Calculated properties

amorphous SiO2 slab bearing 4.1 OH per square nanometer of surface, band of the symmetric C-H stretch of CH3 bonded to C (mixed with the symmetric C-H stretch of CH2 bonded to two C; one mode per cell) at the reacting site before the step O-H* + O-Si(nPr)Cl2* → (O)2Si(nPr)Cl* + HCl (earlier: Si(nPr)Cl3 binds at O-H and loses Cl as HCl), A_cell = 1.5 nm² by GGA-PBEsol (remark: such values missed their lab check in r2SCAN+rVV10; one small patch, and a learned potential made the glass) → harmonic frequency 2949 1/cm